Within r2SCAN molecular dynamics, one impact of a neutral 15 eV Ar atom on initially bare W(110) after adding 14.2 O per nm² (normal incidence (polar angle 0°), impact parameter 0.1 Å to the highest atom (O), 0.11 Å to O 1.2 Å above the top and 1.60 Å to W at the top, slab temperature 0 K, depths below the host's topmost atom, negative above) (remark: one trajectory, not a mean) is found to have an increase in potential energy at t = 91.1 fs of 8.54 eV, an increase in potential energy at t = 105.8 fs of 7.62 eV, an increase in potential energy at t = 120.4 fs of 6.72 eV, an increase in potential energy at t = 162 fs of 6.76 eV and an increase in potential energy at t = 327.2 fs of 4.96 eV.
a single Ag adatom on the Fe(100) surface was studied in RPBE, where its minimum adatom–Fe distance in the ground-state adsorption geometry equals 2.75 Å, its zad − z_top(clean) at the lowest-energy site equals 1.99 Å, its Bader charge in the ground-state adsorption site equals -0.28 e and its absolute Hirshfeld spin moment of the adatom at its most stable site equals 0.09 Bohr magnetons.